When the reaction O-H* + Hf(MeCp)2Me(OMe) → O-Hf(MeCp)2(OMe)* + CH4 (Hf(MeCp)2Me(OMe) = methoxo(methyl)bis(methylcyclopentadienyl)hafnium) at a full inhibitor layer of acetic acid (bound by AcOH + OH* → C2H3O2* + H2O; 3.4 per nm²), less one molecule per cell, on amorphous SiO2 with 4.1 OH per nm² (1.45 nm² cell) is calculated with rev-vdW-DF2//r2SCAN+rVV10 (remark: not checked against measurements; one patch of a glass that a learned potential made; the slab has a lower form), the energy of the transition state with respect to the separated reactants is 0.07 eV, the surface reaction barrier starting from the adsorbed state is 1.04 eV, the transition-state destabilization by the inhibitor (positive if raised), inhibited minus uninhibited surface at their respective best sites is 0.79 eV, the energy change of reaction from isolated reactants to adsorbed products is -2.15 eV and the E(separated products) − E(separated reactants) is -2.00 eV.
We ran HSE06-D3(BJ)//r2SCAN+rVV10 on the etch step (*N)2(*NH)Si(NH2) + HF(g) + HF(g) → (*N)(*NH)SiF(NH2) + *NH + HF(g) (HF breaking the Si-N back bond (to *N), with a second HF as the proton's relay) on a-Si<sub>3</sub>N<sub>4</sub> surface at coverages of 4.3 nm⁻² for NH<sub>2</sub> and 4.3 nm⁻² for NH (at the silicon atom originally bound to nitrogen at 1.71, 1.71, 1.81 and 1.85 Å, with the 1.81 Å bond being cleaved, 1.16 nm² slab model) (remark: r2SCAN+rVV10 missed its lab check on barriers; a higher saddle may lie on the way; its edge-sharing tetrahedra may be unusually reactive; one patch of a glass that a learned potential made; one site of one small amorphous model; the surface is metastable, as it has a lower form) and found that its energy of the transition state with respect to the infinitely separated reactants is -0.12 eV and its energy barrier for the back reaction from the adsorbed product complex is 1.60 eV.
We ran r2SCAN+rVV10 on the reaction Ru(EtCp)2 → Ru(EtCp)* + EtCp* (Ru(EtCp)2 = bis(ethylcyclopentadienyl)ruthenium) on bare Ru(0001) (1.01 nm² cell) (remark: this method missed its lab check on barriers; a higher saddle may lie on the way; a structure isn't fully relaxed) and found that its energy of the transition state with respect to the separated reactants is -0.88 eV.
When the reaction [C2H5O]* + Mo(PhEt)2 → [C2H5O]Mo(PhEt)* + PhEt (Mo(PhEt)2 = bis(ethylbenzene)molybdenum) at a full inhibitor layer of ethanol (bound by EtOH → C2H5O* + ½ H2; 6.7 per nm²) on clean W(110) (1.48 nm² surface unit cell) is calculated with r2SCAN+rVV10 (remark: not checked against measurements; from a constrained structure, not a true saddle; its electronic state is in doubt), the energy of the transition state with respect to the separated reactants is 5.09 eV and the surface reaction barrier starting from the adsorbed state is 5.82 eV.
When the reaction [C2H5O]* + Mo(cht)(CO)3 → [C2H5O]Mo(cht)(CO)2* + CO (Mo(cht)(CO)3 = tricarbonyl(cycloheptatriene)molybdenum) at a full inhibitor layer of ethanol (bound by EtOH + OH* → C2H5O* + H2O; 5.4 per nm²) on amorphous Al2O3 with 7.2 OH per nm² (1.11 nm² cell) is calculated with ωB97M-V//r2SCAN+rVV10 (remark: not checked against measurements; a spectator ligand has slipped on or left its metal; an unconfirmed saddle; one patch of a glass that a learned potential made; the slab has a lower form), the energy of the transition state with respect to the separated reactants is 1.51 eV and the surface reaction barrier starting from the adsorbed state is 2.28 eV.